{"compound": "hexagonal Te₂Se", "space_group": "P6₃mc, #186", "system": "optimized starting from the Cmc2_1 phase", "method": "PET-MAD-S 1.6 (machine-learned potential)", "remark": "doubtful: it includes the strain energy of another functional's geometry", "energy relative to the P63mc phase [meV atom⁻¹]": 0.03}